First-principles data

KAlS2 in I-4m2 was studied in r²SCANh, where its computed E_g equals 3.68 eV. Na2CuAlP2 in P-4m2 was studied in r²SCAN, where its mass density equals 3.09 g/cm3, its energy above the convex hull of competing phases equals 12 meV atom⁻¹ and its cohesive energy E_c equals 3.30 eV/atom. Within r²SCAN+rVV10, NaCrBrCl2 in Cc is found to have a magnetic moment per atom of 0.80 μ_B/atom. MnVO4 in C2/m was studied in r²SCAN+U, where its magnetic moment per atom equals 0.00 μ_B/atom.